Simulation summary

Compound & Space group & System & expt. & Functional & Remark & Result \\
\hline
Hf$_{2}$ZrS$_{5}$Se & Cm, #8 & two-dimensional structure, 2-layer stack & - & PBE+D3(BJ) & - & valence band maximum below the vacuum level 6.05 eV \\
Sb$_{4}$Ga$_{2}$Se$_{6}$Te$_{3}$ & Cm, #8 & two-dimensional structure, 2-layer stack & - & PBE+D3(BJ) & doubtful: the gap is so narrow that the bands may be inverted & harmonic mean of the directional hole effective masses 0.576 m₀ \\
AgCdSb3 & I4mm & sheet, 1 layer & - & r²SCAN+SOC & doubtful & work function 4.86 eV \\
CaCN$_{2}$ & R$\bar{3}$m, #166 & (11$\bar{2}$0) slab, t$_{film}$ = 7.4 Å & - & HSE06@PBE & - & electron affinity (EA) 1.40 eV \\
Hf2CSn MAX phase & P63/mmc & In substituting for Sn, 1 in 8 & - & PBEsol & - & N(E) within ~0.4 eV of E$_{F}$ 0.343 states/eV per atom \\
CuAl3 & P4/mmm & (110) surface, 9.8 Å film & - & PBEsol & - & calculated band-gap energy 0.00 eV \\
B31 NiSi & - & (001) slab, t$_{film}$ = 11.2 Å & NiSi (Pnma): work function 4.84 eV & PBE & - & work function 4.46 eV \\
HfGe$_{2}$SiO$_{8}$ & Pmmm, #47 & $\mathrm{In_{Ge}}$ (site 1 of 2), 1 of 6 replaced & - & MACE-MPA-0 (machine-learned potential) & - & substitutional energy 1.44 eV \\
LuOBiS$_{2}$ & P4/nmm, #129 & two-dimensional structure, 2-layer stack & - & r²SCAN+rVV10 & - & valence band maximum below the vacuum level 4.92 eV \\
Sn & P6$_{3}$/mmc, #194 & (0001) slab, 3.8 Å slab, dangling bonds saturated with H & - & PBEsol & - & valence band maximum below the vacuum level 4.91 eV \\
MoSSe & P$\bar{6}$m2, #187 & $\mathrm{Mo_{S}}$[0], in-plane strain: +2% biaxial, plane: (0001), cell size: 24 atoms, μ$_{i}$ = μ$_{i}$(pure element) & - & LDA & doubtful: it includes the strain energy of another functional's geometry & formation energy 5.79 eV \\
Ge$_{2}$Si & Cmcm, #63 & - & - & PBE & - & cell volume per atom 22.6 Å³ per atom \\
TiTa2Si6 & C222 & - & - & PET-OMAD-S (machine-learned potential) & - & frequency of the lowest Γ-point optical mode (negative values denote imaginary frequencies) 112.2 cm-1 \\
ZrTi2NbN4 & R3m & - & - & PBEsol & - & E$_{f}$ -1.72 eV atom⁻¹ \\
gamma′-TiCo$_{3}$ & - & (111) slab, t$_{film}$ = 10.2 Å & - & PBEsol & - & surface energy γ 2.65 J/m^2 \\
In4GaP2As3 & Imm2 & (100) surface, 6.4 Å film & - & PBE+D3 & - & calculated band-gap energy 0.46 eV \\
GeSSe & P3m1, #156 & $\mathrm{P_{S}}$ (site 1 of 2), 25% P substitution & - & r2SCAN & - & N(E) within ~0.4 eV of E$_{F}$ 0.236 states/eV per atom \\
Ga$_{2}$Al$_{3}$AsSb$_{4}$ & Imm2, #44 & (100) slab, t$_{film}$ = 4.3 Å & - & LDA & doubtful: it includes the strain energy of another functional's geometry & surface energy γ 0.62 J/m^2 \\
RuGeO$_{4}$ & Cmmm, #65 & (010) slab, t$_{film}$ = 9.5 Å & - & PBEsol & - & mean nearest-neighbour distance 1.892 Å; geometric slab thickness excluding atomic radii 8.759 Å; minimum atomic pair distance r$_{min}$ 1.833 Å \\
SrCu2Sb2 & P4/nmm & (110) surface, 4.5 Å film & - & optB86b-vdW & - & N(E) within ~0.2 eV of E$_{F}$ 0.432 states/eV per atom \\
InAlN$_{2}$ & R3m, #160 & - & - & PET-OMAD-S (machine-learned potential) & - & Γ-point frequency of the computational cell's topmost phonon branch 711.6 cm-1 \\
Ba$_{2}$MoWO$_{8}$ & I$\bar{4}$, #82 & - & - & BLYP & - & E$_{f}$ -2.87 eV atom⁻¹ \\
SnGeSb2Te3Se2 & Cm & - & - & PBE & - & E$_{f}$ -0.16 eV atom⁻¹ \\
In2Ga2Se3Te & P3m1 & Mn substituting for In (site 1 of 2), 1 in 8 & - & PBE+D3(BJ) & - & a-axis length 3.977 Å; length of lattice vector c 16.37 Å; mean distance between the dopant and its 4 nearest neighbours 2.474 Å; per-atom volume change ΔV/V$_{0}$ -1.431 % \\